First-principles data

DFT (r2SCAN) gives tetragonal MgPd5P [P4/mmm, #123] a calculated band gap of 0.0 eV. DFT (PBEsol) gives rhombohedral Nb5Al2C3 [R-3m, #166] a calculated band gap of 0.0 eV.